DFT results

crystal  case  functional  remark  result
adsorbate-free Cu(100)  C atom (bonded to H, O and 2 C) of intact adsorbed iPrOH, adsorbate coverage of 0.99 per nm²  PBEsol ΔSCF on r²SCAN+rVV10 geometries  -  core-level C 1s binding energy (from the Fermi level, calibrated to one measured line) 286.76 eV
clean amorphous InGaZnO4 surface  C atom (in C2H6N; bonded to 3 H and N; C-N 1.48 Å; one of 2 alike) of the adsorbed product of the step Hf(NMe2)3* → Hf(NMe2)2* + NMe2* (earlier: Hf(NMe2)4 dissociates at its bond to NMe2), adsorbate coverage of 0.86 per nm²  PBEsol ΔSCF on r²SCAN+rVV10 geometries  its lab check passed, but had no case like this; one small patch, and a learned potential made the glass; the product may have lower forms  core-level C 1s binding energy (from the vacuum level of the adsorbate-free surface, calibrated to one measured line) 291.44 eV
La2O3(0001) (hexagonal, hydroxylated, 10.0 OH/nm²)  C atom (in C2H6AlO; bonded to 3 H and C) of the adsorbed product of the step O-AlEt2* + H2O → O-AlEt(OH)* + C2H6 (earlier: AlEt3 monomer binds at O-H and loses Et as C2H6), adsorbate coverage of 0.83 per nm²  HSE06 ΔSCF on r²SCAN+rVV10 geometries  its lab check passed, but had no case like this; one of several forms of this termination; the surface is metastable, as it has a lower form; the product may have lower forms; a little less sure, as it converged slowly  core-level C 1s binding energy (from the vacuum level of the adsorbate-free surface, calibrated to one measured line) 289.09 eV
OH-terminated α-cristobalite SiO2(101) bearing 4.9 single Si–OH groups per square nanometer  C atom (bonded to H, 2 C and Sc; C-C 1.42 to 1.43 Å, C-Sc 2.44 Å) of intact adsorbed Sc(MeCp)3, adsorbate coverage of 0.61 per nm²  PBEsol ΔSCF on r²SCAN+rVV10 geometries  its lab check passed, but had no case like this; partly dissociated, with a bond stretched by over 18%  core-level C 1s binding energy (from the vacuum level of the adsorbate-free surface, calibrated to one measured line) 288.44 eV